Computed values

- gaseous Mn(MeCp)(CO), name: carbonyl(methylcyclopentadienyl)manganese: ωB97M-V//ωB97X-D3(BJ) (remark: spin-contaminated) contribution of manganese 3d atomic orbitals to the molecular orbital holding the excess electron in the relaxed anion 38 %, contribution of carbon 2p atomic orbitals to the molecular orbital holding the excess electron in the relaxed anion 36 %, contribution of oxygen 2p atomic orbitals to the molecular orbital holding the excess electron in the relaxed anion 20 %, excess-electron MO fraction outside the free atoms' occupied AO shells (optimized anion) 5 %, root-mean-square (RMS) radius of the orbital occupied by the extra electron in the geometry-optimized anion 1.7 Å